DFT results

Compound  Space group  Theory  Remark  Energy per atom referenced to the P63/mmc structure [meV atom⁻¹]
HgTe  F-43m  HSE06 hybrid DFT  doubtful: it includes the strain energy of another functional's geometry  -177.1